Calculated properties

## quartz (SiO2) in #154, Se incorporated on the O sublattice, charge +1, spin 1/2, about C1 symmetry, nucleus: O with 2 Si at 1.60 to 1.63 Å, 2.96 Å from the atom with the most spin
HSE results
integrated p spin density inside the atomic PAW sphere: 0.018 electrons